Calculated properties

crystal, space group, case, functional, remark, result
orthorhombic CaZnIn, "Pnma, #62", "Si_In center, site fraction 1/8", r²SCAN, -, average DOS within approximately ±0.4 eV of the Fermi level 0.377 states/eV per atom
trigonal Pb2CdSeTe2, "P-3m1, #164", "neutral Te_Pb center, simulation box of 24 atoms", HSE06, -, computed largest energy gap near the Fermi level 0.628 eV; computed HOMO-LUMO energy gap ΔEHL 0.628 eV
SrScAgSSe2, Cmcm, -, r²SCAN+D3(BJ)-ATM, -, formation energy per atom -1.70 eV atom⁻¹
rhombohedral ordered Ga0.4Al0.6 (10-11), "R-3m, #166", 5.0 Å thick, HSE06, doubtful: it includes the strain energy of another functional's geometry, E_surf 0.66 J m-2
tetragonal VSiTe, "P4/nmm, #129", "atomically thin sheet, thickness 1 layer", HSE06+D3(BJ), -, average DOS within approximately ±0.2 eV of the Fermi level 0.387 states/eV per atom
monoclinic Co3Ni2O8, "C2/m, #12", "neutral V_Ni center, simulation box of 26 atoms", PBEsol, -, average DOS within approximately ±0.4 eV of the Fermi level 0.722 states/eV per atom; largest on-site spin moment 1.173 μ_B
NdTeCl, -, "(001) film, about 8 Å thick, with S for the outermost Te", MS0, -, largest on-site spin moment 2.882 μ_B
TlOCl, -, "Br_Cl center in a sheet, site fraction 1/8", HSEsol, doubtful, E_vac − E_VBM 8.31 eV
CsRbBi2S4, C2, "(100) surface, 15.7 Å film", PBEsol, -, E_vac − E_CBM 2.85 eV
triclinic BaCuP2O7, "P-1, #2", "neutral V_O center (site 6 of 7), 44-atom cell, μi = μi(pure element)", SevenNet-l3i5 (machine-learned potential), -, formation enthalpy 3.66 eV
tetragonal V8Co, "I4/mmm, #139", -, GAM, -, computed electronic band gap 0.00 eV
monoclinic Ti4Ga2AlGe5, "C2, #5", "Nb_Ti center (12-fold site), site fraction 1/16", HSE06, -, substitution energy 0.05 eV
cubic HfGe, "Fm-3m, #225", "As_Ge center, site fraction 1/16", rev-vdW-DF2, -, average DOS within approximately ±0.4 eV of the Fermi level 0.275 states/eV per atom
triclinic NbSi7N8O4, "P1, #1", near pair, LDA, doubtful: it includes the strain energy of another functional's geometry, defect pairing energy (negative when pairing is favourable) -1.369 eV
cubic PdCuZnAl (1 1 0), "F-43m, #216", 4.2 Å thick, PBEsol, -, E_surf 1.41 J m-2
monoclinic Ga2Al3BSb5As, "Cm, #8", -, MACE-MPA-0 (machine-learned potential), -, average volume per atom 26.7 Å³ per atom